Calculated properties

H:Si(001)-2×1, band of the antisymmetric B-H stretch of BH2 bonded to Ge and Si (one mode per cell) at the reacting site after the step BH3(g) + H* → BH2* + H2(g) (at a surface Ge atom next to Si), cell area 2.4 nm²
functional: rev-vdW-DF2
remark: the product may have lower forms
vibrational frequency in the harmonic approximation: 2600 1/cm

amorphous In-Ga-Zn-O (In:Ga:Zn = 1:3:2), Zn atom (neighbours O at 1.87, 1.91 and 2.07 Å; nearest metal In at 2.93 Å; 2.19 Å from the defect) at an O vacancy (charge +1; the missing O was bonded to 2 In, 1 Ga and 1 Zn; nearest metals In at 2.1 Å, Zn at 2.2 Å, In at 2.4 Å, Ga at 3.0 Å and Zn at 3.1 Å)
functional: HSE06 on r²SCAN geometries
remark: a learned potential made the glass; this form is never the stable one in HSE06
s-channel spin population in the atom's projector augmented-wave sphere: 0.040 electrons
spin-up minus spin-down p occupancy of the atom's PAW sphere: 0.038 electrons
on-site d spin population (PAW sphere): 0.007 electrons

OH-terminated amorphous SiO2 (4.1 OH nm⁻²), SiH4 adsorbed, 1.45 nm² supercell
functional: transition-state theory on rev-vdW-DF2//r²SCAN+rVV10
remark: not checked against measurements; one patch of a glass that a learned potential made; the slab has a lower form
activation energy for molecular desorption from the Arrhenius equation at 250 °C: 0.20 eV
log10 of the molecular desorption rate constant in s⁻¹ at 150 °C: 11.7
log10 of the molecular desorption rate constant in s⁻¹ at 250 °C: 12.2
log10 of the molecular desorption rate constant in s⁻¹ at 350 °C: 12.5
log10 of the molecular desorption rate constant in s⁻¹ at 450 °C: 12.7

one titanium atom incorporated on the silicon sublattice in the outermost plane of the silicon-terminated (111) face of NiSi2, Ti displaced from the lattice site after relaxation
functional: rev-vdW-DF2
remark: this method missed its lab check on pure metals
Ti_Si defect formation energy with chemical potentials from solid Ti and solid Si: -0.19 eV
energy of segregation from the corresponding site 4.6 Å deep to this site (negative if favorable): 0.39 eV

2H-molybdenum diselenide, C interstitial defect
functional: r²SCAN+rVV10 with HSE06 band edges
remark: a lower state may be missing
ZPL for capture of a valence-band hole (initial charge state -1): 0.77 eV
relaxation energy for hole capture in charge state -1: 0.40 eV
mean phonon energy Eph for capture of a hole by the -1 charge state: 23 meV
lower-bound estimate of the Huang–Rhys parameter S for hole trapping in charge state -1: 17.1
classical energy barrier for hole capture by multiphonon emission at charge -1: 0.09 eV
full width at half maximum of the emission band at 300 K for hole capture at charge -1: 0.35 eV

amorphous InGaZnO4 generated with a cooling rate of 3 K/ps, O atom (bonded to 1 In, 1 Ga and 1 Zn; 2.98 Å from the defect) at an O vacancy (charge 0; the missing O was bonded to 1 In, 1 Ga and 2 Zn; nearest metals Ga at 1.6 Å, Zn at 1.9 Å, Zn at 2.5 Å, In at 2.5 Å and Ga at 3.5 Å)
functional: LAK on r²SCAN geometries
remark: such values missed their lab check; a learned potential made the glass
C_Q(¹⁷O): 4.59 MHz

complexation reaction [Zr(OH)4(H2O)2] + NH2OH ⇌ [Zr(NH2O)(OH)3(H2O)2] + H2O in aqueous medium, ligand, in any protonation state: hydroxylamine
functional: DLPNO-CCSD(T)/CBS//B3LYP-D4 plus ωB97M-V/SMD solvation with no outer waters
remark: not checked against measurements, and ωB97M-V/SMD's mean absolute error on binding constants is 8.1 log units
logarithm of the equilibrium constant (log_10 K) at 25 °C: 1.8

SiH4 adsorbed on the clean β-Si3N4(0001) surface, coverage 0.67 per nm², reacted: split into SiH3 (on N and Si) and H (on Si), 1 Si-H bond opened
functional: r²SCAN+rVV10
remark: not checked against measurements; the surface is metastable, as it has a lower form; other products may be lower
E_ads for reactive adsorption from the gas phase (negative if exothermic): -3.94 eV

the product complex of the gas-phase protolysis Ti(N(CH3)2)4 + NH3 → Ti(N(CH3)2)3(NH2) + HN(CH3)2, singlet
functional: ωB97M-V//ωB97X-D3(BJ)
remark: not checked against measurements
H(298 K) − ΣH(free reactants, 298 K): -27.6 kJ/mol

gas-phase reaction Zr(NMe2)3(OtBu) → Zr(NMe2)3(OH) + Me2C=CH2
functional: CCSD(T)//PBE0-D3(BJ)
remark: not checked against measurements
reaction enthalpy change, ΔH_rxn (298 K): 75.6 kJ/mol

dissociation of adsorbed MoI3 into adsorbed MoI2 and I on Mo(111)
functional: harmonic transition-state theory on r²SCAN+rVV10//rev-vdW-DF2
remark: the same calculation in rev-vdW-DF2 missed its lab check on barriers
log10 k_fwd (s⁻¹) at 200 °C: 7.7
log10 k_fwd (s⁻¹) at 300 °C: 8.5
log10 k_fwd (s⁻¹) at 400 °C: 9.1
log10 of the reverse reaction rate per site in s⁻¹ at unit coverages and 300 °C: 8.4

Cl-adsorbed GaAs(110) (θ = 8.9 Cl/nm², initially adsorbate-free surface), 1.35 nm² surface cell
functional: r²SCAN+rVV10
remark: a rebuilt layer, which a real surface needn't reach; this method missed its lab check on level shifts
vacuum potential energy step change from the unmodified surface, relative to the deep-slab potential: 0.93 eV

otherwise clean Si0.5Ge0.5(001)-(2×1) coherently strained to Si (−2.0% strain), reaction SiHCl2* → SiCl2* + H* (decomposition of an adsorbed fragment; the group's H moves to a surface Si atom that is three or more bonds from its site, and its Si atom bonds to a surface Ge atom that is two bonds from its site) at the two atoms of one dimer (Si-SiHCl2 and Si-H), 2.36 nm² surface cell
functional: HSE06-D3(BJ)//r²SCAN+rVV10
remark: not checked against measurements; one random arrangement of the alloy; the reference surface relaxed to a lower form
reaction energy (ΔE_rxn): -0.43 eV

otherwise H-terminated 4H-SiC(0001) with bilayer steps, reaction SiH2(g) → SiH2* (addition to dangling bonds; one Si atom bonds to the bare site) at a bare C atom at a step's edge, H adsorbed on a neighbouring C atom, 2.62 nm² slab cell
functional: r²SCAN+rVV10
remark: a structure isn't fully relaxed
zero-point vibrational energy (ZPVE) correction to the reaction energy of the product relative to the separated reactants: 0.16 eV

H segregated to the Σ7 (21-30)[0001] symmetric tilt GB in hexagonal close-packed Ru, solute coverage of 1.64 nm⁻²
functional: r2SCAN
remark: this method missed its lab check
min. E_seg, E(most stable segregation site) − E(most stable site in bulk Ru): -0.31 eV

amorphous ZrO2 sandwiched between TiN(001) electrodes, Zr atom (bonded to 7 O at 2.00 to 2.48 Å; 3.0 Å into the amorphous ZrO2 from the electrode's outer plane) in a stack
functional: r2SCAN
remark: one small model of the interface; the stack has a lower, rebuilt form
ground-state atoms-in-molecules (AIM) charge on Zr: 2.66 e
electron gain Δn at the core-hole site (bands within ~1 eV of EF): 0.77